{"compound": "monoclinic TaZr2MnO8", "space_group": "C2/m, no. 12", "method": "r2SCAN+U", "electric field gradient (EFG) V_zz at manganese nuclei [×10²¹ V/m²]": 2.84, "η of the EFG at Mn": 0.23, "modulus of the manganese nuclear quadrupole coupling e²Qq/h [MHz]": 22.6, "highest zero-field quadrupole resonance frequency of the Mn nuclei [MHz]": 6.72, "electric field gradient (EFG) V_zz at zirconium nuclei [×10²¹ V/m²]": 5.09, "η of the EFG at Zr": 0.93}
{"compound": "monoclinic BaHI2", "space_group": "C2/m, no. 12", "method": "r2SCAN + SOC", "valence-band spin splitting [meV]": 0.00, "valence-band spin-splitting constant [eV Å]": 0.00, "CB spin splitting [meV]": 0.00, "spin-splitting parameter α of the conduction band [eV Å]": 0.00}
{"compound": "Mn2Si", "space_group": "I4/mmm", "method": "r²SCAN", "density of electronic states at ε_F [per eV per atom]": 0.30}
{"compound": "orthorhombic Ba2GdC2O6F3", "space_group": "Pbcn, no. 60", "method": "r²SCAN", "local magnetic moment on Gd [Bohr magnetons]": 6.88}
{"compound": "cubic Zn4AgCa", "space_group": "F-43m, no. 216", "method": "r²SCAN", "4d-projected electron count per Ag site in the occupied bands": 9.9, "occupied Ag 4d band center relative to the Fermi level [eV]": -5.22, "3d-projected electron count per Zn site in the occupied bands": 10, "occupied Zn 3d band center relative to the Fermi level [eV]": -7.97}
{"compound": "monoclinic Sn2In2Sr3", "space_group": "C2/m, no. 12", "method": "r²SCAN", "Drude plasma frequency [eV]": 2.68, "rms band velocity at the Fermi level [×10⁵ m/s]": 5.26, "ρ_0 × λ [×10⁻¹⁶ Ω m²]": 37.4, "smallest intraband plasma frequency [eV]": 1.81, "maximum plasma frequency [eV]": 3.41, "electrical resistivity times electron mean free path (ρ·λ) for transport along the best axis [×10⁻¹⁶ Ω m²]": 24.0}
{"compound": "orthorhombic Zn2Rh3Cr", "space_group": "Cmmm, no. 65", "method": "r²SCAN", "volume per atom [Å³/atom]": 13.3}
{"compound": "monoclinic NpTl2CsBr8", "space_group": "P2/m, no. 10", "method": "r2SCAN+U", "PDOS(E_F) of thallium 6s orbitals per eV per atom of Tl": 0.27, "PDOS(E_F) of thallium 6p orbitals per eV per atom of Tl": 0.024, "PDOS(E_F) of neptunium 6d orbitals per eV per atom of Np": 0.025, "PDOS(E_F) of neptunium 5f orbitals per eV per atom of Np": 0.060, "PDOS(E_F) of bromine 4p orbitals per eV per atom of Br": 0.17}
{"compound": "monoclinic PtAsS4", "space_group": "C2/m, no. 12", "method": "r2SCAN+rVV10", "B_0 [GPa]": 41}
{"compound": "orthorhombic V2NiTe5", "space_group": "Cmcm, no. 63", "method": "r2SCAN+rVV10", "mean Bader charge on nickel atoms [e]": -0.10, "mean Bader charge on vanadium atoms [e]": 1.14, "mean Bader charge on tellurium atoms [e]": -0.44}
{"compound": "trigonal YCaRbBr6", "space_group": "P-31c, no. 163", "method": "r2SCAN+rVV10", "minimum yttrium–bromine bond distance d_min [Å]": 2.80, "minimum calcium–bromine bond distance d_min [Å]": 2.88, "minimum rubidium–bromine bond distance d_min [Å]": 3.37}
{"compound": "trigonal InAuTe", "space_group": "P3m1, no. 156", "method": "HSE06", "calculated bandgap [eV]": 0.00}